Computed values

Within r2SCAN+U+rVV10, the (10-1) surface plane of FeBrCl2 (space group C2/c) is found to have a surface energy per unit area of 0.18 J/m².
Within r2SCAN+rVV10, the (20-1) surface plane of Bi4Fe2O9 (space group C2) (remark: perhaps lowered by a distortion) is found to have a surface energy per unit area of 0.67 J/m².
Within r²SCAN, the (130) surface of Na5BO4 (space group I222) is found to have a surface energy per unit area of 0.63 J/m².
The (11-20) surface plane of Ti2V (space group P-3m1) was studied in r2SCAN+D4, where its surface energy per unit area equals 2.13 J/m².
The (113) surface of Ti4MnIn2Al (space group P4/mmm) was studied in r²SCAN, where its surface energy per unit area equals 1.66 J/m².
Within r²SCAN, the (21-30) surface plane of Zr3Ti3MnSb2 (space group P-62m) is found to have a surface energy per unit area of 1.56 J/m².
The (21-30) surface plane of Li5SbSe (space group P63/mmc) was studied in r²SCAN, where its surface energy per unit area equals 0.44 J/m².
Within r2SCAN+rVV10, the (302) surface plane of GaSe (gallium monoselenide) (space group Pa-3) is found to have a surface energy per unit area of 0.34 J/m².